Computed values

La4Bi2O9 (#1); r²SCAN; square root of the a-axis mean-square displacement of La at 298 K: 0.088 Å; u_rms(La) along b at 298 K: 0.084 Å; root-mean-square displacement of lanthanum along the c axis at 298 K: 0.087 Å; square root of the a-axis mean-square displacement of Bi at 298 K: 0.099 Å; u_rms(Bi) along b at 298 K: 0.093 Å; root-mean-square displacement of bismuth along the c axis at 298 K: 0.099 Å
Hf2Co3Ir (#166); r²SCAN; spin wave stiffness D: 652 meV Å²; exchange stiffness A: 12 pJ/m
Tl2HgCl2 (#63); r2SCAN+rVV10; main component Vzz of the EFG tensor at Hg: -7.19 ×10²¹ V/m²; mercury electric field gradient (EFG) asymmetry parameter: 0.90; Hg quadrupolar coupling constant CQ (absolute value): 67.3 MHz; highest ν_NQR(Hg): 37.9 MHz
La6PdAu2C (P21/c); r²SCAN; main component Vzz of the EFG tensor at Au: 15.8 ×10²¹ V/m²; gold electric field gradient (EFG) asymmetry parameter: 0.94
Eu5Re2O12 (#12); r²SCAN; 5d-projected electron count per Eu site in the occupied bands: 1.1; occupied Eu 5d band center relative to the Fermi level: -3.98 eV; 4f-projected electron count per Eu site in the occupied bands: 6.4; occupied Eu 4f band center relative to the Fermi level: -0.93 eV; 5d-projected electron count per Re site in the occupied bands: 4.3; occupied Re 5d band center relative to the Fermi level: -5.91 eV
Sr6TaO8 (Fm-3m); r²SCAN; nearest-neighbour bond length d(Ta–O): 2.01 Å; nearest-neighbour bond length d(Sr–O): 2.55 Å
Ba2AgSbO6 (#87); r²SCAN; electron polaron mass: 4.4 m₀
EuGa2Al2 (#139); r2SCAN+U; Curie–Weiss temperature: 35 K